DFT results

Q: What does HSE06 give for the point defect Va_O in amorphous O0.625Al0.25Si0.125 (site mean, ε_F = ε_VBM, chemical potential taken from the total energy of the O2 molecule) (remark: this method failed its lab check; a learned potential made the glass; HSE06 spreads holes too much in silica)?
A: The formation energy in charge state +2 is -1.45 eV, the formation energy in charge state +1 is 2.73 eV, the formation energy in charge state 0 is 5.36 eV, the formation energy in charge state -1 is 10.79 eV and the formation energy in charge state -2 is 16.00 eV.

Q: What does HSE06 give for the point defect O_i in amorphous O0.75W0.25 (site mean, ε_F = ε_VBM, chemical potential taken from the total energy of the O2 molecule) (remark: this method failed its lab check; a learned potential made the glass)?
A: The formation energy in charge state +1 is -1.04 eV, the formation energy in charge state 0 is 1.02 eV, the formation energy in charge state -1 is 3.65 eV and the formation energy in charge state -2 is 5.14 eV.